DFT results

monoclinic Ag2Mg3I8 in C2/m, monoclinic by r2SCAN+rVV10 → E_above_hull 25 meV/atom, cohesive energy of the solid 2.70 eV atom⁻¹, density 4.92 g/cm^3, formation energy E_f calculated with spin–orbit coupling (SOC) -0.887 eV atom⁻¹
tetragonal NbCuSi in I4/mmm, tetragonal by r2SCAN → volume-normalized absorption cross section of a small nanosphere in water (400–700 nm) 12 μm²/μm³, volume-normalized absorption cross section of a small nanosphere in water (700–1350 nm) 4.6 μm²/μm³
rhombohedral Nb3Cr8Al in R3m, rhombohedral by r2SCAN → shear modulus μ 89.4 GPa, elastic modulus (E) 238 GPa, Poisson ratio (ν) 0.33, density 7.42 g/cm^3, incompressibility K 232 GPa, universal elastic anisotropy index 0.10
tetragonal Mg2Rh5GaP2 in P4/mbm, tetragonal by r2SCAN → V_zz(Mg) 0.86 ×10²¹ V/m², η_Q(Mg) 0.48, absolute value of eQV_zz/h at the magnesium nucleus 4.16 MHz, highest-frequency Mg NQR line 1.20 MHz, V_zz(Ga) 0.38 ×10²¹ V/m², η_Q(Ga) 0.00